reaction acac* → CH3C(O)CHC(CH2)O* + H* on Si-terminated IrSi(011) (axes b < a < c), acac: acetylacetonate / optB88-vdW//rev-vdW-DF2 (remark: the same calculation in rev-vdW-DF2 missed its lab check) / barrier height from the adsorbed reactant to the transition state: 0.34 eV
polar orthorhombic zirconium oxide, Ag_{i} center / HSE06 hybrid DFT / shortest Ag–O bond length, q = +3: 1.93 Å / shortest Ag–O bond length, q = +2: 2.00 Å / shortest Ag–O bond length, q = +1: 2.09 Å / shortest Ag–O bond length, q = -1: 2.25 Å
alpha-quartz silicon dioxide in #154, Na_{i}–C_{Si} complex, charge 0, C1 symmetry, local vibrational mode: the 2nd highest of 2, in a phonon gap / r2SCAN meta-GGA (remark: may lie within the host's longitudinal optical band) / mode kinetic energy fraction on the 3rd-largest contributor of 3 nearby Si atoms: 0.06 / inclination to the c axis of the motion of the carbon atom in the defect: 59 deg
splitting of surface-bound C2H2 into 2 surface-bound CH fragments on rhodium(111) with a pre-existing carbon coverage of 4.0 atoms per nm², surface cell area 1.01 nm² / r2SCAN+rVV10//rev-vdW-DF2 (remark: the same calculation in rev-vdW-DF2 missed its lab check on clean surfaces' barriers; the barrier may be far too high, as the top wasn't joined to the reactant; any barrier to entering the layer is left out; no saddle, as the path falls straight to the products; the slab's lower magnetic state isn't used) / peak energy of the proposed reaction pathway with respect to the gaseous reactant: -2.06 eV
gaseous Rh(C5Me5), name: (pentamethylcyclopentadienyl)rhodium / ωB97M-V//ωB97X-D3(BJ) / Rh 5s character of the added electron's orbital in the geometry-optimised anion: 85 % / excess-electron MO fraction outside the free atoms' occupied AO shells (optimized anion): 10 % / root-mean-square (RMS) radius of the orbital occupied by the extra electron in the geometry-optimized anion: 2.6 Å
amorphous Si36N22C28H54 (SiCN:H, [H] = 39 at.%), reaction Si-H + CH3OH → Si-OCH3 + H2 of one molecule with one Si-H bond, attack at Si with 1 H, 2 N and 1 C nearest neighbors, breaking a typical 1.49 Å bond to H, itself attached to 1 Si / PBE0-D3(BJ) on r2SCAN+rVV10 geometries (remark: the same calculation in r2SCAN+rVV10 missed its lab check on reaction energies; the glass is a bond-switching model) / ΔEr (free gas + empty glass → reacted glass + free gaseous byproduct, < 0 if favorable): -0.91 eV
gaseous ZrMeCl2⁺, cation of: dichloro(methyl)zirconium / ωB97M-V//ωB97X-D3(BJ) / multiplicity of the electronic ground state: 1
aqueous-phase scission of the gallium–antimony bond in Ga(OH)2(H2O)-SbH2 (a molecular model for GaSb) by HF, microsolvated by 3 extra waters, 1 mol/L etchant, metal binds the entering ligand first / PBE0-D3(BJ)/SMD//B3LYP-D4 (remark: this method missed its lab check; the change with temperature is unreliable; the metal has fewer neighbors than in many solids, so may react far more easily than its film; the metal may hold too few waters; ωB97M-V's barriers on metals are below measured ones) / decadic logarithm of the Eyring–Polanyi rate per bond in s⁻¹ at 80 °C with etchant at 1 mol dm⁻³: -3.1
ferroelectric orthorhombic hafnium dioxide, V_{O} center, charge +1, spin 1/2, on the O site with 3 Hf at a mean 2.10 Å, about C1 symmetry, nucleus: Hf with 6 O at 2.10 to 2.20 Å, with the most spin / HSE06 hybrid DFT (remark: the electron may be partly the host's own) / site spin magnetisation (Voronoi-cell integration): 0.254 electrons / s-projected spin magnetization within the atom's PAW sphere: 0.005 electrons / net p-electron spin within the atom's projector augmented-wave sphere: 0.008 electrons / integrated d spin density inside the atomic PAW sphere: 0.075 electrons
free-standing (001) slab of tetragonal (P42/nmc) Hf0.5Zr0.5O2 with 6 cation layers, 2 H2O adsorbed on each side of the slab per 26 Å² cell, Hf and Zr on alternating planes, indexed to a 3.6 × 3.6 × 5.2 Å bulk cell / r2SCAN+rVV10 (remark: not checked against measurements; it may have no barrier to the lower form; sensitive to the arrangement of H; only metastable; the k-mesh can miss a band edge) / EA (bulk band edge, mean of both faces): 1.79 eV
H-terminated Ge(100)-(2×1) (one H per dimer atom), etch step (*Ge)2(*GeH)GeH + HCl(g) → (*Ge)(*GeH)GeHCl + *GeH (HCl breaking the Ge-Ge back bond), 1.28 nm² surface cell / RPBE//r2SCAN+rVV10 (remark: r2SCAN+rVV10 missed its lab check on barriers; a lower path may exist) / activation energy from the adsorbed state: 1.61 eV / ΔETS vs. isolated reactants: 1.76 eV / reverse activation energy: 1.21 eV / overall energy barrier (largest rise from any state to a later one): 1.76 eV
the aqueous oxidation of the Ge-Ge bond of GeH(GeH3)(SiH3)-GeH3 (a cluster model of SiGe) by peracetic acid, 3 further explicit waters, etchant at 1 mol/L, one-step oxidation / r2SCAN-D4/SMD//B3LYP-D4 (remark: this method missed its lab check; B3LYP-D4 and ωB97M-V disagree, so the saddle may be misplaced; ωB97M-V's barriers for Ge and SiGe are far above those from measured etch rates) / activation free energy at 25 °C (largest rise from the reactants or any earlier minimum): 95.6 kJ mol⁻¹ / decadic logarithm of the Eyring–Polanyi rate per bond in s⁻¹ at 25 °C with etchant at 1 mol dm⁻³: -4.0
Cl_O defect in melt-quenched amorphous InGaZnO4 (quench rate: 270 K/ps), O site, d(O–Ga) = 1.90, 2.04 Å and d(O–In) = 2.12, 2.30 Å in the defect-free cell, EF = E_CBM, chemical potentials from ½Cl2 and ½O2 / HSE06 (relaxed in HSE06) (remark: a learned potential made the glass; not checked against measurements; one site in one model) / defect formation energy, q = -1: 3.77 eV
SiHF2 + H⁻ channel of DEA to gaseous SiH2F2 / PBE0-D3(BJ)//ωB97X-D3(BJ) (remark: not checked against measurements) / Eth (thermochemical, 0 K): 3.28 eV
P-substituted 3C-SiC (F-43m) at a doping level of 3.0×10²¹ atoms/cm³ (6.25% of Si lattice positions), neutral dopants in a periodic supercell, undoped r2SCAN lattice parameters, without SOC / HSE06 on r2SCAN geometries (remark: not checked against measurements) / dopant-induced VB edge shift (host-core reference): -0.098 eV / retained spectral weight at the valence band maximum (VBM): 98 % / fraction of the valence band edge state on phosphorus: 1.7 % / CBM shift upon doping, with host-core alignment: -0.175 eV / remaining spectral weight at the bottom of the conduction band: 99 % / P contribution to the conduction band minimum: 7.5 %
a 4-atom Ir cluster on bare TiN(100), unreacted with the surface / DFT (PBEsol) (remark: the same calculation in r2SCAN+rVV10 missed its lab check) / energy of the heaped or upright form less the flat-lying form: -0.85 eV